Co2PtS4 (space group Fd-3m)
functional: r²SCAN
colour CIELAB (b*): 0.00

orthorhombic ZnGeN2(100)/6H SiC(0001)B
functional: r2SCAN+rVV10
work of separation: 2.77 J/m²
shortest distance across: 1.64 Å
interface dipole: 1.02 eV

NaSmP2S6 (space group P21/c), on the r2SCAN structure
functional: r2SCAN+U, with Sm³⁺ and U = 5 eV
theoretical band gap: 0.80 eV

Hf3CoRu2 (space group #123)
functional: r2SCAN + SOC
magnetic anisotropy constant: 0.58 MJ/m³
magnetic anisotropy energy: 0.36 meV per magnetic atom

MnScInTe3 (space group #11)
functional: r2SCAN + SOC
orbital moments (spins along [2 0 −1], Mn): 0.043 μB
orbital moments (spins along [2 0 −1], Sc): 0.002 μB
orbital moments (spins along b, Mn): 0.038 μB
orbital moments (spins along b, Sc): 0.002 μB

rhombohedral GeTe(11-20)/trigonal ZrSe2(0001) junction
functional: r2SCAN+rVV10 with HSE06 band edges
remark: this method missed its lab check
valence offset (film less substrate): 0.67 eV

monoclinic Ba2BiTaO6, Sn_Bi, in the growth that favours it most
functional: r2SCAN with HSE06 band edges
remark: The perfect crystal gains by a distortion that a defect or a carrier set off in another calculation, so it is probably unstable at 0 K, and these numbers are for the undistorted form
formation energy with Fermi level in mid gap: 0.48 eV

Ce5Cr2S12 (space group #12)
functional: r²SCAN
mean Bader charge (Ce): 1.98 e
mean Bader charge (Cr): 1.43 e
mean Bader charge (S): -1.06 e

In2WO6 (space group P42/mnm)
functional: r2SCAN + SOC
undoped Seebeck coefficient (900 K): -748 μV/K

Co4Ni8Cu (space group #12)
functional: r2SCAN + SOC
magnetic anisotropy field: 0.17 T
magnetic hardness parameter: 0.28
bound on the energy product: 129 kJ/m³

TaVRhIr (space group #119)
functional: r²SCAN
field gradient Vzz (Ta): -3.44 ×10²¹ V/m²
field gradient's asymmetry (Ta): 0.30
quadrupole coupling size (Ta): 264 MHz
highest NQR line (Ta): 56.0 MHz

Zr3Ru2Ir (space group #123)
functional: r²SCAN
field gradient Vzz (Ru): 0.03 ×10²¹ V/m²
field gradient Vzz (Ir): -8.09 ×10²¹ V/m²
field gradient's asymmetry (Ir): 0.00
quadrupole coupling size (Ir): 160 MHz
highest NQR line (Ir): 79.8 MHz

MgTiAgAu (space group F-43m), 197Au Mössbauer spectrum
functional: r²SCAN
quadrupole splitting (Au): -0.06 mm/s
field gradient Vzz (Au): -0.53 ×10²¹ V/m²
field gradient's asymmetry (Au): 0.00

TlMoHBr6 (space group #5)
functional: r2SCAN+U+rVV10 shifted to the HSE06 gap
direct absorption at 589 nm: 15 per μm

La6IrPd5 (space group #71)
functional: r²SCAN
field gradient Vzz (Ir): -1.64 ×10²¹ V/m²
field gradient's asymmetry (Ir): 0.01
quadrupole coupling size (Ir): 32.4 MHz
highest NQR line (Ir): 16.2 MHz

YZnGe (space group #194), p-type conduction
functional: r2SCAN + SOC
remark: The undoped crystal's own electrons and holes change the coefficient by 10 μV/K or more up to 10²¹ per cm³ at 300 K, up to 10²¹ at 600 K and up to 10²¹ at 900 K, and the second set's often at heavier doping and lower temperature too. Those values, of which some even have their sign reversed, hang on the overlap, and on giving electrons and holes the same relaxation time. r2SCAN can close a real gap. HSE06 gives these bands no gap
Seebeck coefficient at 300 K (doping 1e+18 per cm³): -8 μV/K
Seebeck coefficient at 300 K (doping 1e+19 per cm³): -8 μV/K